First-principles data

adsorbate-free (111) surface of CoSi₂ with Si/Co/Si as its top three atomic layers, C atom (in C2H5Zn; bonded to 2 H, C and Zn) of reacted ZnEt2 (split into C2H5Zn (on Co and Si) and C2H5 (on Si)), adsorbate coverage of 0.91 per nm²
functional: RPBE ΔSCF on r2SCAN+rVV10 geometries
remark: not checked against measurements; other products may be lower
core-level C 1s binding-energy shift (relative to C bonded to 2 H, C and Zn in gaseous ZnEt2, after adding the adsorbate-free surface's work function): -1.70 eV

(101)-oriented α-cristobalite SiO₂ with 4.9 × 10¹⁴ surface Si-CH₃ groups/cm², C atom (in CO2; bonded to 2 O, and to C of the surface) of reacted CO2 (turned into C2H3O2 (with CH3 from the slab, on Si)), adsorbate coverage of 0.61 per nm²
functional: HSE06 ΔSCF on r2SCAN+rVV10 geometries
remark: not checked against measurements; other products may be lower; less sure, as electrons probably drifted into a level that the hole pulls down
C 1s core-level shift with respect to C bound to 2 O atoms in gaseous CO₂: -3.60 eV

diamond cubic Si [Fd-3m], Al on Si's site next to C on Si's site, charge -1, atom: C with 3 Si at 1.97 Å and 1 Al at 2.09 Å, part of the defect
functional: PBEsol ΔSCF on r2SCAN geometries
remark: such values missed their lab check; one k-point can split like atoms by about 0.3 eV
ΔEB(C 1s) relative to C_Si (q = 0): -0.84 eV

O-precovered Ru(0001) (0.25 ML, hcp sites, 2×2), C atom (in C2H5Zn; bonded to 2 H, C and Zn) of the adsorbed product of the step ZnEt2 → ZnEt* + Et*, adsorbate coverage of 0.99 per nm²
functional: r2SCAN ΔSCF on r2SCAN+rVV10 geometries
remark: not checked against measurements; the product may have lower forms
core-level C 1s binding-energy shift (relative to C bonded to 2 H, C and Zn in gaseous ZnEt2, after adding the adsorbate-free surface's work function): -1.08 eV
initial-state part of the C 1s shift (relative to C bonded to 2 H, C and Zn in gaseous ZnEt2, after adding the adsorbate-free surface's work function): 0.92 eV
final-state (screening) part of the C 1s shift (relative to C bonded to 2 H, C and Zn in gaseous ZnEt2, after adding the adsorbate-free surface's work function): -2.00 eV